Within r2SCAN meta-GGA, Au2In6Sn in P-3m1 (P3m1 order with 33% unlike pairs) is found to have a calculated band gap Eg of 0.00 eV.